Simulation summary

reaction Rh(EtCp)(chd)(g) + 9/2 CH3CH(CH3)OH(g) → Rh(s) + 9/2 CH3C(CH3)O(g) + 13/2 C2H4(g), chd: 1,3-cyclohexadiene by CCSD(T) with measured sublimation enthalpies -> ΔH(298 K) of reaction 4.39 eV
the reaction Ti(N(CH3)2)2Cl2(g) + 5/2 [AlI3]2(g) + 13/2 H2(g) → Al3Ti(s) + 2 AlCl(g) + 2 CH3NCH2(g) + 15 HI(g) by ωB97M-V with measured sublimation enthalpies and rev-vdW-DF2's formation energy of the solid (remark: this method missed its lab check) -> ΔH(298 K) of reaction 20.72 eV
the reaction MoHCp(CO)3(g) + 1/12 (CH3)3CNH2(g) → Mo(s) + 5/3 CH2CHCCH(g) + 1/12 CH3CN(g) + 3/2 CO2(g) by ωB97M(2) with measured sublimation enthalpies (remark: the same calculation in ωB97M-V missed its lab check) -> ΔH(298 K) of reaction 2.96 eV
reaction Ru(PhEt)(chd)(g) + 4 N2H4(g) → Ru(s) + C6H6(g) + 8 HCN(g) + 10 H2(g), PhEt: ethylbenzene, chd: 1,3-cyclohexadiene by CCSD(T) with measured sublimation enthalpies -> ΔH(298 K) of reaction 5.77 eV
reaction Ir(EtCp)(chd)(g) + 9/2 CH3CH(CH3)OH(g) → Ir(s) + 9/2 CH3C(CH3)O(g) + 13/2 C2H4(g), chd: 1,3-cyclohexadiene by CCSD(T) with measured sublimation enthalpies -> ΔH(298 K) of reaction 4.40 eV
reaction AlH3(N(CH3)3)(g) + RuO4(g) → RuAl(s) + 1/6 N(CH3)3(g) + 5/6 CH3NCH2(g) + 5/6 CO(g) + 19/6 H2O(g) by CCSD(T) with measured sublimation enthalpies and rev-vdW-DF2's formation energy of the solid -> ΔH(298 K) of reaction -7.07 eV
reaction Ru(Me-amd)2(CO)2(g) + 6 Al(C2H5)3(g) → RuAl6(s) + 2 CH3CHNCH3(g) + 13 C2H4(g) + 6 C2H6(g) + 2 CO(g) + 2 NH3(g), Me-amd: N,N'-dimethylacetamidinate by ωB97M(2) with measured sublimation enthalpies and rev-vdW-DF2's formation energy of the solid (remark: the same calculation in ωB97M-V missed its lab check) -> ΔH(298 K) of reaction 4.90 eV
the reaction MoOCl4(g) + 5/3 Si3H8(g) → MoSi2(s) + 2 SiCl2(g) + SiO(g) + 20/3 H2(g) by ωB97M-V with measured sublimation enthalpies and rev-vdW-DF2's formation energy of the solid (remark: this method missed its lab check) -> ΔH(298 K) of reaction -2.54 eV
reaction CoCl2(g) + CH3OH(g) → Co(s) + HCHO(g) + 2 HCl(g) by ωB97M-V with measured sublimation enthalpies (remark: this method missed its lab check) -> ΔH(298 K) of reaction 0.05 eV
reaction NiCp2(g) + 3 SiH2I2(g) → NiSi2(s) + 2 CpH(g) + SiI2(g) + 4 HI(g) by ωB97M-V with measured sublimation enthalpies and rev-vdW-DF2's formation energy of the solid (remark: this method missed its lab check) -> ΔH(298 K) of reaction 1.84 eV
the reaction 2 NiCp2(g) + 1/2 Si2Cl6(g) + 7/2 H2(g) → Ni2Si(s) + 4 CpH(g) + 3 HCl(g) by ωB97M-V with measured sublimation enthalpies and rev-vdW-DF2's formation energy of the solid (remark: this method missed its lab check) -> ΔH(298 K) of reaction -1.00 eV
the reaction IrH(PF3)4(g) + 1/3 Si3H8(g) → IrSi(s) + 4 PF3(g) + 11/6 H2(g) by CCSD(T) with measured sublimation enthalpies and rev-vdW-DF2's formation energy of the solid -> ΔH(298 K) of reaction 0.88 eV
the reaction Cu(acac)2(g) + 4 AlH3(N(CH3)3)(g) → CuAl2(s) + 2 AlH2(acac)(g) + 4 N(CH3)3(g) + 4 H2(g), acac: acetylacetonate by ωB97M-V with measured sublimation enthalpies and rev-vdW-DF2's formation energy of the solid (remark: this method missed its lab check) -> ΔH(298 K) of reaction -3.33 eV
reaction 1/2 Co2(CO)8(g) + 2 SiH3CH3(g) → CoSi2(s) + 4 CO(g) + 2 H2(g) + 2 CH4(g) by ωB97M(2) with measured sublimation enthalpies and rev-vdW-DF2's formation energy of the solid (remark: the same calculation in ωB97M-V missed its lab check) -> ΔH(298 K) of reaction 2.06 eV
reaction Ti(N(CH3)2)2Cl2(g) + Si3H8(g) → TiSi2(s) + 2 CH3NCH2(g) + SiCl2(g) + 5 H2(g) by ωB97M-V with measured sublimation enthalpies and rev-vdW-DF2's formation energy of the solid (remark: this method missed its lab check) -> ΔH(298 K) of reaction 2.55 eV
reaction Ta(CH3)3Cl2(g) + 5 AlI3(g) → Ta(s) + 3 Al(CH3)I2(g) + 2 AlClI2(g) + 5/2 I2(g) by ωB97M-V with measured sublimation enthalpies (remark: this method missed its lab check) -> ΔH(298 K) of reaction 3.09 eV
reaction Ni(PF3)4(g) + Al(CH3)3(g) + 3/2 H2(g) → NiAl(s) + 4 PF3(g) + 3 CH4(g) by ωB97M-V with measured sublimation enthalpies and rev-vdW-DF2's formation energy of the solid (remark: this method missed its lab check) -> ΔH(298 K) of reaction -1.95 eV
reaction NbCp(CO)4(g) + 2 SiH4(g) → NbSi2(s) + 5/3 CH3CCH(g) + 4 CO(g) + 19/6 H2(g) by ωB97M(2) with measured sublimation enthalpies and rev-vdW-DF2's formation energy of the solid (remark: the same calculation in ωB97M-V missed its lab check) -> ΔH(298 K) of reaction 2.40 eV